Simulation summary

According to r²SCAN+rVV10, triclinic C7H8CuIN2O2 [P-1] has a C 2p electron count per atom (filled states) of 2.4, a C 2p-band center vs. VBM (occupied states) of -6.43 eV, an O 2p electron count per atom (filled states) of 4.3, an O 2p-band center vs. VBM (occupied states) of -5.61 eV, an I 5p electron count per atom (filled states) of 5.5 and an I 5p-band center vs. VBM (occupied states) of -2.75 eV. At the hybrid DFT (HSE06) level, LaInO3 [R-3c] shows a calculated minimum vertical gap between the valence and conduction bands of 4.45 eV and a calculated band gap with SOC of 4.44 eV. At the DFT (r2SCAN) level, tetragonal LuPt2Si2 [P4/nmm] shows a reflectance at 450 nm of 38 %, a reflectance at 550 nm of 42 %, a reflectance at 633 nm of 45 % and a reflectance at 650 nm of 47 %. At the r²SCAN+rVV10 level, C5H4N2O2 [Pnma] shows a C 2p electron count per atom (filled states) of 2.5, a C 2p-band center vs. VBM (occupied states) of -5.28 eV, a H 1s electron count per atom (filled states) of 0.6, a H 1s-band center vs. VBM (occupied states) of -6.05 eV, an O 2p electron count per atom (filled states) of 4.7 and an O 2p-band center vs. VBM (occupied states) of -3.47 eV.